DFT results

1. orthorhombic Au1 Cs1 in Cmcm: r²SCAN electron density of states mass 0.65 m_e, effective density of conduction states at 300 K 1.3e+19 per cm³, distance to the next conduction band 1.12 eV, hole mass 0.38 m_e, hole density of states mass 0.55 m_e, effective density of valence states at 300 K 1e+19 per cm³
2. Y3RhPt2InGe2 in Amm2: r²SCAN field gradient Vzz (Ge) 2.28 ×10²¹ V/m², field gradient's asymmetry (Ge) 0.95, quadrupole coupling size (Ge) 10.8 MHz, highest NQR line (Ge) 1.66 MHz
3. orthorhombic Bi2 S4 Sr1 in Cmcm: r2SCAN+rVV10 shifted to the HSE06 gap refractive index at 589 nm (along a) 4.17, refractive index at 589 nm (along b) 3.67, refractive index at 589 nm (along c) 3.54
4. monoclinic As1 Bi2 Sc4 Te1 in P2/m: r2SCAN+rVV10 electrons per atom (filled shells, Te 5p) 4.6, band centre from the Fermi level (filled shells, Te 5p) -4.49 eV
5. SrCuOSe in P63mc: r²SCAN plasma frequency 2.66 eV, rms Fermi velocity 2.87 ×10⁵ m/s, resistivity times mean free path 21.1 ×10⁻¹⁶ Ω m², lowest plasma frequency 0.98 eV, highest plasma frequency 3.18 eV, resistivity times mean free path along best axis 14.8 ×10⁻¹⁶ Ω m²
6. orthorhombic Ga4 Ir5 La2 in Fmmm: r²SCAN mean Bader basin volume (La) 21.1 Å³, mean Bader basin volume (Ir) 22.1 Å³, mean Bader basin volume (Ga) 13.4 Å³
7. Cs6InAs3 in P21/m: r2SCAN+rVV10 gap slope with pressure 227 meV/GPa, theoretical gap slope with log volume -3.96 eV, theoretical least direct gap slope with log volume -3.79 eV, hydrostatic bulk modulus 17.5 GPa
8. tetragonal C8H9CuF8N4Sb in P4/nmm: r2SCAN+rVV10 mean Bader charge (Cu) 1.20 e, mean Bader charge (Sb) 3.39 e, mean Bader charge (C) 0.56 e, mean Bader charge (N) -1.30 e, mean Bader charge (H) 0.23 e, mean Bader charge (F) -0.75 e
9. tetragonal Cu1 La1 Zr2 in P4mm: r²SCAN electrons per atom (filled shells, La 5d) 2.5, band centre from the Fermi level (filled shells, La 5d) -1.41 eV, electrons per atom (filled shells, La 4f) 0.2, band centre from the Fermi level (filled shells, La 4f) -1.02 eV, electrons per atom (filled shells, Zr 4d) 3.1, band centre from the Fermi level (filled shells, Zr 4d) -1.50 eV
10. hexagonal B2 Ca1 Ni3 in P6422: r²SCAN interband ε2 (0.5 eV) 95, interband ε2 (0.75 eV) 48, interband ε2 (1 eV) 31, interband ε2 (1.25 eV) 23, interband ε2 (1.5 eV) 23, interband ε2 (2 eV) 22
11. monoclinic Ir1 Ru3 V2 in P2/m: r²SCAN electrons per atom (filled shells, V 3d) 3.8, band centre from the Fermi level (filled shells, V 3d) -2.49 eV, electrons per atom (filled shells, Ru 4d) 7.3, band centre from the Fermi level (filled shells, Ru 4d) -3.07 eV, electrons per atom (filled shells, Ir 5d) 7.8, band centre from the Fermi level (filled shells, Ir 5d) -3.83 eV
12. tetragonal As2 Cu2 Sr1 in P4/nmm: r²SCAN nearest neighbours (Cu–As) 2.45 Å, nearest neighbours (Sr–As) 3.25 Å
13. monoclinic Ca1 La2 Sr1 Te4 in P2/m: r2SCAN+rVV10 interband ε2 (3 eV) 3.1, interband ε2 (5 eV) 7.6
14. Y6AgS5 in C2/m: r²SCAN states at the Fermi level per eV per atom of its element (Ag 4d) 0.029, states at the Fermi level per eV per atom of its element (Y 4d) 0.60, states at the Fermi level per eV per atom of its element (S 3p) 0.071
15. tetragonal Fe1 Ru5 V4 in P4/mmm: r²SCAN volume 13.4 Å³ per atom
16. NaHgMnCl5 in C2/c: r2SCAN+U+rVV10 largest spin moment within a sphere 4.31 μB